According to DFT-LDA, K5 P2 Rb1 (P3m1) ((0001) biaxial strain, ε = +1.5%) has a calculated band gap of 0.18 eV.

According to DFT-LDA, PbAt2 (P63mc) (-1.2% uniaxial strain along [11-20]) (remark: without LO-TO splitting) has a highest zone-center phonon frequency of 116 cm-1.

According to DFT (r2SCAN), La1 Ru2 Sn2 Y1 (P4mm) (in the unit cell of CaLaRu2Sn2) has a density of states within about 0.2 eV of the Fermi level of 0.652 states/eV per atom, a Drude plasma energy (mean over directions) of 2.692 eV, a Drude plasma energy (in the basal plane) of 2.866 eV, a Drude plasma energy (along c) of 2.307 eV, a resistivity times mean free path, ρλ (mean over directions) of 22.64 10⁻¹⁶ Ω m² and a resistivity times mean free path, ρλ (in the basal plane) of 19.40 10⁻¹⁶ Ω m².

According to MACE-MPA-0+D3(BJ) (machine-learned potential), CdMg4S2Se3 (R3m) has a bulk modulus of 53 GPa.